[a photovoltaic cell's simulation (drift-diffusion, with HSE06's gap and AMSET on r2SCAN's bands)] Cd3BeTe4 (space group I-42m), light: lamp, lifetime: 1, gap: HSE06, bands: semilocal: light-to-electricity conversion efficiency under the lamp = 30.4 %, open-circuit voltage (VOC) under the lamp = 0.86 V, Isc per watt of incident lamp light = 450 mA/W, fill factor (FF) under the lamp = 79 %
[a photovoltaic cell's simulation (drift-diffusion, with HSE06's gap and AMSET on r2SCAN's bands)] Ga7Al4As11 (space group R3m): light-to-electricity conversion efficiency under the lamp = 23.2 %, fill factor (FF) under the lamp = 75 %, Isc per watt of incident lamp light = 474 mA/W, open-circuit voltage (VOC) under the lamp = 0.65 V
[a photovoltaic cell's simulation (drift-diffusion, with HSE06's gap and AMSET on r2SCAN's bands)] orthorhombic Mg2PbO4 (space group Pmma), light: lamp, lifetime: 1, gap: HSE06, bands: semilocal: light-to-electricity conversion efficiency under the lamp = 21.8 %, open-circuit voltage (VOC) under the lamp = 0.79 V, Isc per watt of incident lamp light = 371 mA/W, fill factor (FF) under the lamp = 74 %
[a photovoltaic cell's simulation (drift-diffusion, with HSE06's gap and AMSET on r2SCAN's bands)] tetragonal AlCd2CuSe4 (space group I-42m), light: lamp, lifetime: 1, gap: HSE06, bands: semilocal: light-to-electricity conversion efficiency under the lamp = 26.4 %, open-circuit voltage (VOC) under the lamp = 0.80 V, Isc per watt of incident lamp light = 441 mA/W, fill factor (FF) under the lamp = 75 %
[a photovoltaic cell's simulation (drift-diffusion, with HSE06's gap and AMSET on r2SCAN's bands)] tetragonal ordered Mg0.25Cd0.5Zn0.25Te (space group I-4), light: lamp, lifetime: 1, gap: HSE06, bands: semilocal: light-to-electricity conversion efficiency under the lamp = 28.1 %, open-circuit voltage (VOC) under the lamp = 0.91 V, Isc per watt of incident lamp light = 389 mA/W, fill factor (FF) under the lamp = 79 %
[a photovoltaic cell's simulation (drift-diffusion, with HSE06's gap and AMSET on r2SCAN's bands)] trigonal In13P11S3 (space group P3): light-to-electricity conversion efficiency under the lamp = 5.2 %, fill factor (FF) under the lamp = 55 %, Isc per watt of incident lamp light = 395 mA/W, open-circuit voltage (VOC) under the lamp = 0.24 V
[a photovoltaic cell's simulation (drift-diffusion, with HSE06's gap and AMSET on r2SCAN's bands)] monoclinic AlGaTeSe2 (space group Cc), light: lamp, lifetime: 1, gap: HSE06, bands: semilocal: light-to-electricity conversion efficiency under the lamp = 21.6 %, open-circuit voltage (VOC) under the lamp = 0.81 V, Isc per watt of incident lamp light = 348 mA/W, fill factor (FF) under the lamp = 77 %
[a photovoltaic cell's simulation (drift-diffusion, with HSE06's gap and AMSET on r2SCAN's bands)] HgZn4Se5 (space group I-4), light: lamp, lifetime: 1, gap: HSE06, bands: semilocal: light-to-electricity conversion efficiency under the lamp = 30.8 %, open-circuit voltage (VOC) under the lamp = 0.84 V, Isc per watt of incident lamp light = 469 mA/W, fill factor (FF) under the lamp = 78 %
[a photovoltaic cell's simulation (drift-diffusion, with HSE06's gap and AMSET on r2SCAN's bands)] orthorhombic Cd2MgTe3 (space group Cmc21), light: lamp, lifetime: 1, gap: HSE06, bands: semilocal: light-to-electricity conversion efficiency under the lamp = 24.4 %, open-circuit voltage (VOC) under the lamp = 0.96 V, Isc per watt of incident lamp light = 319 mA/W, fill factor (FF) under the lamp = 79 %
[a photovoltaic cell's simulation (drift-diffusion, with HSE06's gap and AMSET on r2SCAN's bands)] orthorhombic AlCdSiAs3 (space group C2221), light: lamp, lifetime: 1, gap: HSE06, bands: semilocal: light-to-electricity conversion efficiency under the lamp = 30.0 %, open-circuit voltage (VOC) under the lamp = 0.83 V, Isc per watt of incident lamp light = 461 mA/W, fill factor (FF) under the lamp = 78 %
[a photovoltaic cell's simulation (drift-diffusion, with HSE06's gap and AMSET on r2SCAN's bands)] Ba4P2S (space group I-42d), light: lamp, lifetime: 1, gap: HSE06, bands: semilocal: light-to-electricity conversion efficiency under the lamp = 19.0 %, open-circuit voltage (VOC) under the lamp = 0.90 V, Isc per watt of incident lamp light = 272 mA/W, fill factor (FF) under the lamp = 78 %
[a photovoltaic cell's simulation (drift-diffusion, with HSE06's gap and AMSET on r2SCAN's bands)] orthorhombic Zn2CdTe3 (space group Cmc21), light: lamp, lifetime: 1, gap: HSE06, bands: semilocal: light-to-electricity conversion efficiency under the lamp = 29.2 %, open-circuit voltage (VOC) under the lamp = 0.80 V, Isc per watt of incident lamp light = 466 mA/W, fill factor (FF) under the lamp = 78 %